| Crystal | Space group | System | Functional | Result | observed |
|---|---|---|---|---|---|
| Na3Li4Ag2As3 | Cc | interstitial H | r2SCAN+rVV10, against HSE06's band edges | defect's donor level, below the conduction-band bottom 0.30 eV; defect's acceptor level, above the valence-band top 0.55 eV; defect's deepest level, from the nearer band edge 0.30 eV; formation energy of interstitial H⁺ at the valence-band top 1.26 eV | - |
| tetragonal Rb4Li3CuSe2S2 | #115 | - | rev-vdW-DF2 | magnetic moment 0.0 μB/atom | - |
| rhombohedral TiTa2C2 | #166 | - | r2SCAN | shear modulus 174 GPa; Young's modulus 427 GPa | - |
| cubic Th3Ni3Sb4 | #220 | - | DD-r2SCANH with spin-orbit coupling | computed band gap 0.9 eV | - |
| orthorhombic Ta8SbSe | #51 | - | r2SCAN | density 13.88 g/cm³; energy above competing phases 59 meV/atom; states at Fermi level 0.68 per eV per atom | - |
| tetragonal Ca(BF4)2 (calcium tetrafluoroborate) | #142 | - | HSE06 | computed band gap 10.8 eV | - |
| K4Bi3SbO12 | R-3 | - | HSE06 | computed band gap with spin-orbit coupling 2.84 eV | - |
| tetragonal Ga4SnSb2Te | #121 | - | r2SCAN+rVV10 | bulk modulus 51 GPa | - |
| trigonal CdBeTe2 | #156 | - | HSE06 with spin-orbit coupling where it matters, at 300 K | density-of-states mass of the holes in HSE06 0.51 mₑ | - |
| Hf2GeSiO8 | I-4 | - | r2SCAN | magnetic moment 0.0 μB/atom | - |
| hexagonal CsC8 (cesium graphite) | #194 | - | r2SCAN | formation energy -0.1 eV/atom | CsC8 (phase not stated): formation enthalpy -20.2 kcal/mol, or -0.0973 eV/atom (298 K) |
| trigonal Ti4Ge2C3 | #164 | - | r2SCAN | magnetic moment 0.0 μB/atom | - |